DFT results

compound	case	theory	result	observed
CsCl-type ruthenium aluminide	-1.5% isotropic strain within the (110) plane	DFT (r2SCAN)	volumetric mass density 8.178 g/cm3; mean nearest-neighbour distance 2.544 angstrom; shortest Ru–X distance (X in the first shell) 2.544 angstrom; longest Ru bond length in the first coordination shell 2.588 angstrom; out-of-plane strain normal to (110) 1.087 %	unstrained RuAl (CsCl type (B2), Pm-3m): density 7.87 g/cm³ (theoretical density)
chalcopyrite copper aluminum diselenide	-	TASK	calculated lowest direct band-gap energy E$_{dir}$ 2.271 eV	band gap 2.67 eV (chalcopyrite, 298 K)